Relaxed structures from a DFT study of Si on Ti's site in a stack of amorphous Al2O3 between TiN(001) electrodes with 5.2 more O per nm²

They can include metastable forms and reference structures, such as a clean host or a free molecule. Learned potentials proposed many of the starting structures, and made any amorphous part.

A periodic cell (Al68N65O114SiTi64), relaxed in r2SCAN:
312
Lattice="10.79 0 0 0 10.79 0 0.1492 -0.0123 27.499" pbc="T T T"
Ti 8.828 4.171 0.019
N 0.969 0.557 0.138
N 5.147 1.333 0.149
N 9.308 2.193 0.131
N 2.667 2.994 0.147
N 6.797 3.835 0.139
N 0.167 4.622 0.102
Ti 2.307 5.047 0.074
N 4.32 5.481 0.089
N 8.479 6.365 0.107
Ti 10.617 6.865 0.08
Ti 8.052 8.491 0.063
N 7.621 10.477 0.134
N 1.832 7.173 0.231
N 5.938 7.971 0.185
N 10.117 8.856 0.172
N 3.492 9.632 0.203
N 8.872 4.251 2.137
N 9.704 0.117 2.185
Ti 0.974 0.55 2.228
N 3.07 0.934 2.213
Ti 5.152 1.364 2.216
N 7.215 1.763 2.198
Ti 9.289 2.151 2.212
N 0.586 2.595 2.19
Ti 2.689 2.986 2.224
N 4.732 3.417 2.231
Ti 6.775 3.817 2.214
Ti 0.173 4.618 2.194
N 2.247 5.075 2.181
Ti 4.335 5.48 2.239
N 6.386 5.913 2.159
Ti 8.443 6.343 2.192
N 10.54 6.754 2.18
N 3.898 7.573 2.221
Ti 5.919 7.991 2.221
N 8.04 8.418 2.171
Ti 10.129 8.881 2.24
N 1.408 9.259 2.22
Ti 3.481 9.663 2.234
N 5.553 10.068 2.211
Ti 7.633 10.498 2.221
Ti 1.867 7.187 2.256
Ti 9.703 0.113 4.313
N 0.988 0.527 4.342
N 5.146 1.346 4.326
Ti 7.223 1.758 4.342
N 9.298 2.178 4.331
N 2.662 3.015 4.31
N 6.805 3.837 4.334
Ti 8.885 4.254 4.316
N 0.164 4.681 4.299
Ti 2.233 5.101 4.306
N 4.319 5.505 4.34
Ti 6.403 5.915 4.313
N 8.463 6.332 4.314
Ti 10.523 6.749 4.29
N 1.817 7.171 4.34
N 5.974 7.993 4.331
Ti 8.05 8.414 4.291
N 10.117 8.828 4.345
Ti 1.388 9.24 4.336
N 3.475 9.653 4.341
Ti 5.558 10.066 4.348
N 7.63 10.482 4.338
Ti 3.075 0.922 4.363
Ti 0.581 2.602 4.371
Ti 4.736 3.416 4.378
Ti 3.896 7.596 4.37
N 9.706 0.092 6.401
Ti 5.168 1.324 6.419
Ti 2.705 3.035 6.389
Ti 0.16 4.741 6.379
Ti 4.317 5.523 6.446
Ti 8.48 6.369 6.427
N 10.524 6.757 6.413
Ti 1.781 7.185 6.433
Ti 5.988 8.001 6.426
Ti 3.443 9.658 6.435
Ti 0.932 0.494 6.467
N 3.057 0.941 6.502
N 7.235 1.743 6.497
Ti 9.286 2.11 6.462
N 0.599 2.64 6.451
N 4.754 3.428 6.496
Ti 6.811 3.85 6.461
N 8.891 4.252 6.485
N 2.246 5.118 6.457
N 6.403 5.923 6.477
N 3.893 7.591 6.499
N 8.048 8.406 6.472
N 1.376 9.255 6.494
N 5.543 10.054 6.461
Ti 7.687 10.451 6.462
Ti 10.101 8.836 6.55
Ti 0.772 2.864 8.42
N 5.146 1.324 8.511
N 9.377 2.113 8.527
N 2.706 3.053 8.51
N 6.848 3.828 8.518
N 4.333 5.532 8.524
N 8.448 6.336 8.506
N 1.785 7.184 8.494
N 6.007 7.991 8.506
N 10.089 8.676 8.505
N 3.442 9.654 8.508
N 7.521 10.427 8.497
N 0.975 0.632 8.571
Ti 4.697 3.367 8.627
Ti 8.862 4.253 8.643
N 0.171 4.747 8.551
Ti 3.094 0.895 8.698
Ti 7.215 1.593 8.693
Ti 2.243 5.208 8.74
Ti 6.466 6.007 8.702
Ti 3.89 7.637 8.656
Ti 5.513 10.026 8.736
Ti 1.315 9.182 8.838
Ti 8.067 8.559 8.896
Ti 10.436 6.731 9.007
Si 10.398 1.104 9.592
O 0.283 2.443 10.436
O 7.187 1.909 10.48
O 4.863 3.632 10.521
O 2.51 5.2 10.525
O 6.297 5.625 10.498
O 3.912 7.336 10.532
O 1.533 8.983 10.538
O 9.967 0.042 10.631
O 3.156 0.86 10.61
O 8.623 4.142 10.551
O 5.538 9.909 10.558
O 10.112 6.857 10.733
Al 6.768 3.776 10.797
Al 4.425 5.564 10.764
O 7.906 8.55 10.812
Al 9.952 3.448 11.498
Al 2.615 8.079 11.572
Al 4.417 0.046 11.702
Al 9.24 7.934 11.85
Al 2.329 1.72 11.963
Al 6.845 9.628 11.966
O 2.708 3.384 12.228
Al 7.32 1.469 12.259
Al 1.908 4.985 12.273
Al 10.075 0.022 12.429
O 0.18 4.491 12.441
O 3.579 9.349 12.363
O 9.063 2.248 12.457
O 6.379 3.101 12.498
O 4.491 5.283 12.516
O 8.24 10.658 12.458
O 5.955 0.33 12.558
Al 4.542 3.409 12.646
O 1.963 6.777 12.555
O 10.427 9.051 12.565
O 1.036 0.859 12.73
O 3.907 1.392 12.897
O 6.038 8.556 13.235
O 8.601 7.74 13.529
Al 4.383 8.734 13.813
Al 9.284 2.446 14.208
Al 10.4 8.305 14.184
O 10.024 0.532 14.269
O 8.952 4.239 14.307
O 1.917 4.925 14.294
Al 4.821 5.635 14.31
Al 10.781 4.621 14.35
O 10.703 6.515 14.447
Al 1.944 6.836 14.441
O 3.819 7.164 14.404
O 1.454 8.604 14.43
Al 0.943 1.235 14.531
O 4.42 3.847 14.468
O 6.547 6.1 14.515
Al 7.109 7.939 14.529
O 0.163 2.818 14.622
Al 4.024 1.016 14.669
O 2.572 1.985 14.872
O 3.834 10.039 14.924
O 7.985 1.587 15.03
Al 2.811 3.675 15.231
Al 7.819 5.131 15.274
O 7.393 9.687 15.323
Al 8.834 10.681 15.416
O 9.86 9.063 15.699
Al 2.263 9.511 15.661
O 1.345 0.167 15.918
O 5.187 1.476 15.909
Al 6.736 2.263 15.983
O 1.525 6.805 16.216
O 6.077 7.939 16.195
O 6.957 3.962 16.265
O 8.683 6.32 16.313
Al 10.538 6.426 16.285
O 10.698 4.691 16.363
O 4.371 5.519 16.484
O 2.355 3.683 16.983
Al 6.888 9.332 16.981
Al 5.457 6.652 17.173
O 2.789 8.794 17.211
O 8.894 0.097 17.259
Al 0.622 3.616 17.508
Al 9.796 9.228 17.486
O 10.816 1.947 17.566
Al 1.325 0.676 17.665
O 6.935 1.887 17.734
O 3.271 0.87 17.821
Al 5.078 1.415 17.823
Al 1.713 7.409 17.824
O 10.52 7.45 17.85
Al 3.603 4.67 17.863
Al 8.275 6.718 17.999
O 8.138 8.493 17.956
O 0.556 9.871 18.041
O 5.647 10.18 17.986
Al 6.858 3.823 18.144
O 6.738 5.835 18.13
O 4.853 3.327 18.17
Al 4.134 9.213 18.222
Al 9.019 1.658 18.275
O 8.717 3.506 18.363
O 2.364 5.871 18.491
O 4.721 7.559 18.506
O 0.378 3.948 19.315
O 9.184 6.137 19.465
O 1.468 0.702 19.564
Al 3.199 1.009 19.622
O 1.435 7.832 19.635
O 5.022 1.251 19.744
Al 9.449 4.381 19.686
O 4.322 5.259 19.804
Al 0.938 9.772 19.796
O 3.724 9.885 19.817
O 6.614 3.776 19.901
Al 10.44 7.405 19.898
O 9.205 1.219 20.037
Al 4.845 3.365 20.142
Al 5.273 6.873 20.115
O 9.988 9.189 20.08
O 3.059 2.761 20.185
Al 2.758 6.27 20.176
Al 5.641 10.298 20.249
O 6.201 8.511 20.379
Al 1.524 3.47 20.627
Al 8.83 10.328 21.01
O 3.749 7.454 21.095
O 7.098 0.152 21.181
O 1.851 5.136 21.203
O 8.903 3.875 21.308
O 6.55 6.191 21.274
O 1.66 9.761 21.432
Al 6.911 4.372 21.531
Al 9.637 2.111 21.649
O 10.632 6.848 21.642
Al 3.386 9.159 21.623
Al 6.971 7.847 21.814
O 0.555 2.667 21.856
O 5.341 3.454 21.926
O 4.889 10.096 21.935
O 8.486 8.695 22.037
O 9.895 0.319 22.248
Al 0.93 5.76 22.536
Al 6.029 0.403 22.684
Al 0.662 10.441 22.742
Al 9.745 7.793 22.873
O 7.288 4.624 23.28
O 4.716 1.373 23.439
O 9.035 2.445 23.399
O 1.631 0.916 23.523
Al 4.498 3.323 23.537
O 2.755 3.518 23.455
O 6.408 7.74 23.509
O 0.227 8.864 23.501
O 3.037 9.43 23.48
Al 1.242 2.709 23.618
O 0.134 4.571 23.61
O 2.003 6.718 23.566
Al 9.009 4.317 23.652
O 9.004 6.448 23.726
O 4.686 5.288 23.794
O 7.331 10.637 23.801
Al 3.3 0.373 23.991
Al 6.287 5.95 23.966
Al 1.829 8.364 24.227
Al 8.524 1.08 24.444
Al 3.242 5.859 24.557
Al 6.948 9.053 24.63
O 0.692 2.878 25.437
O 4.87 3.319 25.402
O 9.716 0.262 25.462
O 9.199 4.527 25.525
Al 0.336 4.767 25.5
Al 8.746 6.483 25.515
O 3.765 7.301 25.504
O 7.445 1.83 25.609
O 6.903 6.021 25.616
O 8.227 8.3 25.61
O 5.666 9.725 25.608
O 3.251 0.773 25.671
O 2.138 5.093 25.694
O 10.629 6.562 25.746
O 1.58 9.113 25.746
Ti 4.888 3.376 27.109
Ti 9.855 0.113 27.218
Ti 3.99 7.552 27.248
Ti 7.33 1.735 27.334
Ti 0.753 2.524 27.265
Ti 5.652 10.012 27.343
Ti 3.242 0.921 27.38
Ti 6.48 5.914 27.468
Ti 1.564 9.272 27.458

A periodic cell (Al68N65O114SiTi64), relaxed in r2SCAN:
312
Lattice="10.79 0 0 0 10.79 0 0.1492 -0.0123 27.499" pbc="T T T"
Ti 8.801 4.16 0.009
N 0.944 0.547 0.131
N 5.122 1.323 0.147
N 9.281 2.185 0.126
N 2.642 2.982 0.146
N 6.773 3.825 0.142
N 0.142 4.607 0.101
Ti 2.283 5.034 0.075
N 4.294 5.471 0.084
N 8.457 6.353 0.103
Ti 10.591 6.853 0.082
Ti 8.033 8.479 0.06
N 7.596 10.467 0.127
N 1.805 7.162 0.226
N 5.909 7.958 0.176
N 10.093 8.846 0.164
N 3.468 9.618 0.194
N 8.842 4.239 2.138
N 9.678 0.107 2.173
Ti 0.948 0.543 2.21
N 3.04 0.922 2.205
Ti 5.125 1.349 2.208
N 7.184 1.753 2.2
Ti 9.264 2.141 2.209
N 0.556 2.582 2.187
Ti 2.654 2.978 2.224
N 4.703 3.406 2.234
Ti 6.744 3.804 2.213
Ti 0.141 4.607 2.19
N 2.216 5.061 2.183
Ti 4.305 5.472 2.236
N 6.356 5.9 2.156
Ti 8.411 6.327 2.187
N 10.511 6.738 2.179
N 3.868 7.557 2.213
Ti 5.89 7.98 2.215
N 8.011 8.406 2.162
Ti 10.103 8.868 2.236
N 1.381 9.245 2.212
Ti 3.451 9.643 2.225
N 5.526 10.057 2.199
Ti 7.601 10.487 2.209
Ti 1.841 7.165 2.251
Ti 9.674 0.093 4.293
N 0.961 0.509 4.33
Ti 3.05 0.909 4.346
N 5.11 1.334 4.317
N 9.265 2.164 4.32
N 2.626 2.996 4.319
N 6.77 3.829 4.332
Ti 8.854 4.249 4.328
N 0.131 4.66 4.307
Ti 2.191 5.079 4.307
N 4.278 5.487 4.34
Ti 6.363 5.898 4.317
N 8.43 6.319 4.306
Ti 10.498 6.738 4.285
N 1.78 7.154 4.338
N 5.939 7.979 4.316
Ti 8.025 8.399 4.278
N 10.087 8.813 4.339
Ti 1.355 9.23 4.321
N 3.443 9.638 4.329
Ti 5.522 10.051 4.332
N 7.599 10.467 4.319
Ti 7.189 1.748 4.353
Ti 0.552 2.579 4.363
Ti 4.693 3.405 4.383
Ti 3.852 7.576 4.362
N 9.678 0.075 6.378
Ti 5.114 1.304 6.399
Ti 9.278 2.082 6.436
Ti 2.637 3.006 6.404
Ti 0.121 4.696 6.416
Ti 8.454 6.373 6.411
N 10.489 6.735 6.41
Ti 1.731 7.161 6.443
Ti 5.941 7.992 6.4
Ti 3.411 9.636 6.424
N 5.506 10.04 6.439
Ti 7.647 10.422 6.446
Ti 0.925 0.479 6.499
N 3.044 0.925 6.469
N 7.188 1.734 6.484
N 0.552 2.59 6.486
N 4.702 3.415 6.499
Ti 6.764 3.849 6.457
N 8.843 4.246 6.488
N 2.193 5.083 6.472
Ti 4.254 5.51 6.451
N 6.357 5.913 6.474
N 3.844 7.573 6.486
N 8.017 8.396 6.454
Ti 10.076 8.84 6.523
N 1.347 9.23 6.479
N 9.278 2.139 8.433
N 1.116 0.578 8.469
N 5.142 1.32 8.522
Ti 7.125 1.621 8.51
Ti 0.658 2.608 8.516
N 2.621 2.994 8.544
N 0.111 4.705 8.539
N 4.266 5.521 8.514
N 8.413 6.355 8.487
N 1.736 7.162 8.486
N 5.966 7.987 8.476
N 10.061 8.683 8.494
N 3.415 9.633 8.492
N 7.482 10.405 8.45
Ti 4.646 3.371 8.614
N 6.789 3.793 8.588
Ti 8.852 4.306 8.591
Ti 6.412 6.06 8.629
Ti 3.778 7.616 8.629
Ti 3.056 0.888 8.706
Ti 2.139 5.116 8.738
Ti 5.501 9.98 8.724
Ti 1.255 9.292 8.844
Ti 8.078 8.558 8.858
Ti 10.444 6.737 8.98
Si 9.477 1.468 10.023
O 7.836 1.622 10.417
O 10.664 2.609 10.461
O 4.818 3.685 10.505
O 2.455 5.184 10.526
O 6.206 5.76 10.461
O 3.838 7.356 10.506
O 1.515 9.023 10.533
O 5.542 9.838 10.533
O 10.069 0.141 10.625
O 3.195 0.859 10.632
O 8.521 4.278 10.58
Al 6.716 4.025 10.722
Al 4.348 5.601 10.703
O 10.125 6.847 10.716
O 7.958 8.586 10.801
Al 9.823 3.706 11.621
Al 2.588 8.113 11.573
Al 4.466 0.026 11.666
Al 9.281 7.943 11.832
Al 6.923 9.652 11.94
Al 2.418 1.679 12.028
Al 7.433 1.495 12.224
O 2.718 3.364 12.233
O 6.416 3.08 12.267
Al 1.941 4.995 12.298
O 6.051 0.396 12.379
O 3.598 9.36 12.362
Al 10.182 10.783 12.431
O 9.055 2.369 12.525
O 0.201 4.586 12.519
O 4.483 5.297 12.465
O 8.332 10.664 12.522
Al 4.568 3.416 12.568
O 1.992 6.795 12.574
O 10.496 9.03 12.557
O 1.096 0.853 12.763
O 3.991 1.365 12.923
O 6.075 8.621 13.233
O 8.637 7.757 13.517
Al 4.411 8.749 13.805
Al 4.87 5.652 14.221
Al 10.436 8.304 14.189
O 10.073 0.568 14.285
Al 9.331 2.459 14.261
O 8.993 4.263 14.346
O 1.987 4.943 14.323
O 4.509 3.86 14.41
Al 10.836 4.644 14.415
O 3.873 7.17 14.4
O 1.495 8.618 14.439
O 6.588 6.11 14.478
O 10.736 6.531 14.479
Al 1.989 6.85 14.459
Al 7.143 7.965 14.517
Al 0.99 1.272 14.556
Al 4.048 1.028 14.7
O 0.208 2.846 14.657
O 2.624 2.035 14.875
O 3.871 10.047 14.933
O 8.013 1.601 15.05
Al 2.921 3.72 15.265
Al 7.844 5.151 15.292
O 7.42 9.697 15.329
Al 8.865 10.692 15.409
O 9.891 9.078 15.695
Al 2.296 9.526 15.673
O 1.402 0.196 15.926
O 5.218 1.491 15.925
Al 6.768 2.273 16.007
O 1.561 6.827 16.231
O 6.109 7.928 16.187
O 6.979 3.977 16.276
O 8.706 6.336 16.329
Al 10.567 6.453 16.311
O 10.739 4.717 16.391
O 4.371 5.491 16.503
O 2.395 3.682 17.007
Al 6.907 9.329 16.981
Al 5.459 6.645 17.159
O 2.813 8.811 17.221
O 8.926 0.11 17.256
Al 0.661 3.626 17.523
Al 9.818 9.245 17.489
O 10.843 1.96 17.572
Al 1.352 0.69 17.677
O 3.301 0.874 17.834
Al 5.107 1.415 17.84
O 6.965 1.892 17.751
Al 1.741 7.424 17.84
Al 3.625 4.673 17.912
O 10.547 7.472 17.861
Al 8.279 6.729 18.01
O 8.16 8.505 17.959
O 0.579 9.887 18.043
O 5.67 10.185 17.983
O 6.743 5.843 18.136
O 4.881 3.32 18.184
Al 6.878 3.831 18.158
Al 4.159 9.223 18.23
Al 9.042 1.666 18.282
O 8.737 3.518 18.372
O 2.367 5.878 18.508
O 4.736 7.562 18.496
O 0.399 3.95 19.328
O 9.201 6.146 19.462
O 1.49 0.71 19.572
Al 3.221 1.008 19.635
O 1.453 7.848 19.647
Al 9.471 4.39 19.696
O 5.046 1.252 19.761
O 4.332 5.254 19.793
Al 0.955 9.781 19.801
O 3.748 9.888 19.825
O 6.633 3.774 19.912
Al 10.456 7.415 19.9
O 9.221 1.224 20.043
Al 5.29 6.873 20.103
O 10.005 9.198 20.081
O 3.078 2.76 20.194
Al 4.868 3.346 20.151
Al 2.768 6.27 20.191
Al 5.661 10.294 20.263
O 6.22 8.509 20.372
Al 1.541 3.465 20.64
Al 8.844 10.327 21.017
O 3.771 7.453 21.094
O 7.113 0.153 21.188
O 1.866 5.132 21.214
O 8.921 3.887 21.32
O 6.559 6.19 21.268
O 1.68 9.768 21.436
Al 6.919 4.376 21.537
O 10.638 6.845 21.639
Al 3.4 9.155 21.631
Al 9.649 2.108 21.655
Al 6.981 7.844 21.814
O 0.566 2.664 21.864
O 5.349 3.452 21.931
O 4.909 10.085 21.944
O 8.497 8.693 22.035
O 9.911 0.315 22.252
Al 0.928 5.753 22.536
Al 6.038 0.403 22.691
Al 0.675 10.431 22.751
Al 9.754 7.789 22.876
O 7.285 4.624 23.283
O 4.719 1.37 23.438
O 9.028 2.439 23.395
O 1.641 0.911 23.527
Al 4.5 3.319 23.541
O 2.756 3.521 23.461
O 6.407 7.737 23.503
O 0.245 8.852 23.499
O 3.05 9.421 23.484
Al 1.247 2.7 23.628
Al 9.008 4.313 23.641
O 0.128 4.568 23.61
O 2.003 6.706 23.56
O 9 6.446 23.72
O 4.682 5.284 23.794
O 7.334 10.63 23.805
Al 3.308 0.364 23.996
Al 6.28 5.948 23.963
Al 1.853 8.347 24.239
Al 8.519 1.078 24.447
Al 3.229 5.834 24.555
Al 6.939 9.049 24.631
O 0.677 2.868 25.433
O 4.857 3.314 25.404
O 9.704 0.257 25.463
O 9.183 4.518 25.519
Al 0.319 4.759 25.5
Al 8.733 6.476 25.509
O 3.724 7.297 25.494
O 7.426 1.827 25.601
O 6.89 6.014 25.613
O 8.214 8.291 25.607
O 5.648 9.718 25.598
O 3.244 0.769 25.672
O 2.12 5.081 25.694
O 10.613 6.552 25.746
O 1.565 9.115 25.742
Ti 4.864 3.367 27.112
Ti 9.831 0.102 27.221
Ti 3.959 7.541 27.244
Ti 7.305 1.725 27.326
Ti 0.729 2.515 27.263
Ti 5.627 9.997 27.337
Ti 3.219 0.911 27.381
Ti 6.454 5.909 27.463
Ti 1.535 9.259 27.455

A periodic cell (Al68N65O114SiTi64), relaxed in r2SCAN:
312
Lattice="10.79 0 0 0 10.79 0 0.1492 -0.0123 27.499" pbc="T T T"
Ti 8.818 4.155 0.004
N 0.965 0.541 0.126
N 5.142 1.318 0.143
N 9.301 2.18 0.123
N 2.66 2.98 0.143
N 6.796 3.821 0.135
N 0.163 4.609 0.107
Ti 2.301 5.029 0.07
N 4.316 5.462 0.094
N 8.472 6.349 0.113
Ti 10.612 6.844 0.083
Ti 8.05 8.478 0.058
N 7.617 10.46 0.13
N 1.827 7.153 0.234
N 5.934 7.953 0.185
N 10.112 8.836 0.173
N 3.486 9.613 0.196
N 8.867 4.234 2.138
N 9.698 0.101 2.175
Ti 0.976 0.536 2.217
N 3.065 0.917 2.201
Ti 5.138 1.348 2.204
N 7.209 1.747 2.193
Ti 9.292 2.135 2.201
N 0.577 2.578 2.182
Ti 2.678 2.971 2.224
N 4.725 3.399 2.227
Ti 6.771 3.799 2.214
Ti 0.164 4.605 2.203
N 2.239 5.057 2.187
Ti 4.327 5.461 2.243
N 6.381 5.893 2.162
Ti 8.443 6.319 2.199
N 10.535 6.733 2.192
N 3.892 7.55 2.22
Ti 5.921 7.969 2.219
N 8.034 8.399 2.17
Ti 10.12 8.863 2.243
N 1.405 9.236 2.213
Ti 3.48 9.639 2.227
N 5.548 10.051 2.201
Ti 7.617 10.486 2.216
Ti 1.855 7.16 2.257
Ti 9.696 0.098 4.299
N 0.987 0.508 4.313
Ti 3.072 0.911 4.344
N 5.142 1.329 4.322
Ti 7.216 1.746 4.336
N 9.288 2.161 4.324
N 2.65 2.993 4.327
N 6.799 3.818 4.337
Ti 8.876 4.227 4.33
N 0.155 4.657 4.322
Ti 2.225 5.068 4.319
N 4.309 5.477 4.344
Ti 6.39 5.887 4.32
N 8.457 6.315 4.319
Ti 10.525 6.736 4.31
N 1.812 7.143 4.347
N 5.965 7.969 4.327
Ti 8.043 8.394 4.295
N 10.113 8.81 4.344
Ti 1.391 9.214 4.325
N 3.472 9.63 4.329
Ti 5.547 10.049 4.333
N 7.623 10.465 4.322
Ti 0.57 2.586 4.352
Ti 4.734 3.397 4.368
Ti 3.885 7.562 4.364
N 9.703 0.08 6.346
Ti 0.987 0.489 6.408
Ti 5.138 1.31 6.421
Ti 2.64 2.991 6.423
Ti 0.143 4.672 6.423
Ti 8.48 6.373 6.421
Ti 1.763 7.154 6.448
Ti 5.979 7.977 6.414
Ti 3.46 9.628 6.415
N 5.536 10.035 6.445
Ti 7.633 10.43 6.426
N 3.059 0.912 6.482
N 7.226 1.725 6.485
Ti 9.319 2.072 6.48
N 0.573 2.588 6.489
N 4.729 3.4 6.495
Ti 6.82 3.824 6.473
N 8.883 4.229 6.506
N 2.219 5.074 6.482
Ti 4.301 5.484 6.45
N 6.393 5.899 6.475
N 10.514 6.759 6.481
N 3.887 7.556 6.493
N 8.043 8.4 6.479
Ti 10.099 8.871 6.497
N 1.391 9.222 6.459
N 1.016 0.502 8.503
N 5.124 1.309 8.498
N 9.408 1.782 8.487
N 2.649 2.974 8.511
N 6.837 3.811 8.504
N 4.32 5.492 8.52
N 8.453 6.348 8.512
N 1.773 7.144 8.488
N 5.987 7.972 8.512
N 10.052 9.156 8.536
N 3.457 9.619 8.493
N 7.49 10.413 8.495
Ti 4.681 3.338 8.646
N 0.131 4.695 8.591
Ti 3.079 0.893 8.708
Ti 7.244 1.569 8.69
Ti 0.633 2.643 8.681
Ti 8.858 4.361 8.654
Ti 6.44 5.964 8.696
Ti 3.913 7.574 8.663
Ti 2.179 5.117 8.756
Ti 1.468 9.162 8.816
Ti 5.484 10.018 8.77
Ti 7.971 8.527 8.881
Ti 10.473 6.72 8.955
Si 10.136 0.172 9.061
O 7.192 1.918 10.459
O 4.853 3.606 10.49
O 8.653 4.119 10.533
O 2.506 5.177 10.524
O 6.29 5.596 10.496
O 3.923 7.309 10.537
O 1.592 8.982 10.523
O 10.089 0.186 10.62
O 3.115 0.925 10.615
O 0.589 2.65 10.588
O 5.474 9.929 10.56
O 10.13 6.953 10.656
Al 6.769 3.763 10.809
Al 4.412 5.523 10.777
O 7.88 8.554 10.791
Al 10.005 3.455 11.497
Al 1.971 1.914 11.639
Al 2.65 8.093 11.59
Al 4.364 0.15 11.768
Al 9.247 7.989 11.828
Al 6.834 9.644 11.956
Al 7.346 1.476 12.24
O 2.688 3.381 12.256
Al 1.913 4.994 12.302
Al 10.109 0.07 12.386
O 9.086 2.266 12.444
O 3.587 9.385 12.378
O 8.269 10.662 12.394
O 5.985 0.339 12.51
O 6.387 3.103 12.487
O 0.16 4.56 12.467
O 4.483 5.24 12.516
O 10.449 9.082 12.541
O 1.982 6.789 12.555
O 1.048 0.894 12.71
Al 4.506 3.32 12.715
O 4.021 1.489 12.964
O 6.044 8.574 13.232
O 8.611 7.771 13.502
Al 4.396 8.764 13.825
O 10.034 0.558 14.249
Al 9.299 2.458 14.2
Al 10.418 8.333 14.164
O 8.951 4.249 14.319
O 1.924 4.95 14.311
Al 4.833 5.642 14.279
Al 10.777 4.647 14.358
Al 1.957 6.854 14.447
O 3.837 7.178 14.393
O 1.472 8.622 14.42
Al 0.976 1.268 14.498
O 4.428 3.872 14.509
O 6.557 6.119 14.507
O 10.705 6.545 14.45
Al 7.123 7.957 14.519
O 0.176 2.844 14.61
Al 4.031 1.058 14.691
O 2.581 2.012 14.927
O 3.844 10.068 14.936
O 7.992 1.605 15.021
Al 2.816 3.704 15.262
Al 7.821 5.146 15.277
O 7.409 9.703 15.31
Al 8.851 10.702 15.4
O 9.872 9.08 15.685
Al 2.265 9.54 15.654
O 1.333 0.186 15.904
O 5.209 1.489 15.935
Al 6.754 2.281 15.988
O 1.529 6.831 16.218
O 6.083 7.964 16.19
O 6.961 3.983 16.276
O 8.681 6.343 16.313
Al 10.54 6.456 16.283
O 10.7 4.718 16.366
O 4.363 5.542 16.512
O 2.353 3.708 17.015
Al 6.9 9.359 16.973
O 8.894 0.113 17.247
Al 5.453 6.68 17.17
O 2.785 8.822 17.207
Al 0.616 3.639 17.514
Al 9.798 9.249 17.47
Al 1.318 0.698 17.65
O 10.807 1.97 17.568
O 6.963 1.906 17.744
O 3.283 0.87 17.819
Al 5.092 1.431 17.825
Al 1.72 7.432 17.825
Al 3.608 4.694 17.887
O 10.521 7.474 17.852
Al 8.275 6.742 18
O 8.145 8.517 17.952
O 0.548 9.896 18.039
O 5.663 10.199 17.997
Al 6.862 3.848 18.149
O 6.733 5.867 18.143
O 4.864 3.338 18.176
Al 4.133 9.248 18.211
Al 9.005 1.68 18.27
O 8.72 3.538 18.373
O 2.356 5.895 18.502
O 4.715 7.59 18.503
O 0.376 3.969 19.324
O 9.182 6.163 19.468
O 1.47 0.723 19.556
Al 3.201 1.022 19.616
O 1.436 7.864 19.635
O 5.027 1.268 19.749
Al 9.451 4.408 19.696
O 4.322 5.271 19.794
Al 0.938 9.794 19.79
O 3.728 9.902 19.817
O 6.62 3.788 19.907
Al 10.444 7.428 19.89
O 9.202 1.237 20.038
Al 4.852 3.361 20.139
Al 5.278 6.888 20.098
O 9.992 9.208 20.092
O 3.062 2.773 20.185
Al 2.761 6.283 20.181
Al 5.646 10.307 20.239
O 6.207 8.52 20.375
Al 1.526 3.48 20.623
Al 8.829 10.341 21.007
O 3.754 7.466 21.095
O 7.099 0.162 21.179
O 1.861 5.143 21.21
O 8.913 3.902 21.326
O 6.542 6.201 21.275
O 1.665 9.784 21.428
Al 6.901 4.388 21.533
Al 9.639 2.122 21.644
O 10.637 6.855 21.636
Al 3.388 9.171 21.611
Al 6.966 7.855 21.812
O 0.559 2.673 21.854
O 5.338 3.46 21.925
O 4.894 10.1 21.933
O 8.481 8.702 22.041
O 9.889 0.33 22.252
Al 0.929 5.765 22.533
Al 6.031 0.408 22.678
Al 0.66 10.451 22.734
Al 9.744 7.797 22.863
O 7.282 4.632 23.282
O 4.717 1.377 23.436
O 9.032 2.45 23.395
O 1.631 0.921 23.524
Al 4.498 3.324 23.535
O 2.755 3.524 23.466
O 6.408 7.741 23.511
O 0.225 8.873 23.491
O 3.038 9.431 23.475
Al 1.241 2.712 23.614
Al 9.01 4.323 23.624
O 0.136 4.572 23.609
O 1.999 6.719 23.571
O 9.011 6.447 23.72
O 4.683 5.285 23.795
O 7.33 10.637 23.799
Al 3.302 0.374 23.981
Al 6.279 5.954 23.964
Al 1.823 8.37 24.21
Al 8.528 1.078 24.432
Al 3.236 5.85 24.555
Al 6.951 9.053 24.626
O 0.686 2.873 25.436
O 4.868 3.315 25.404
O 9.712 0.254 25.457
O 9.194 4.521 25.52
Al 0.33 4.758 25.496
Al 8.745 6.474 25.507
O 3.777 7.281 25.512
O 7.445 1.819 25.604
O 6.902 6.015 25.615
O 8.225 8.291 25.611
O 5.667 9.715 25.607
O 3.251 0.759 25.666
O 2.132 5.087 25.697
O 1.577 9.087 25.744
O 10.624 6.551 25.752
Ti 4.883 3.362 27.109
Ti 9.853 0.099 27.212
Ti 7.326 1.718 27.326
Ti 0.748 2.513 27.263
Ti 3.986 7.532 27.253
Ti 5.646 9.994 27.341
Ti 3.234 0.905 27.373
Ti 6.477 5.901 27.462
Ti 1.559 9.252 27.455
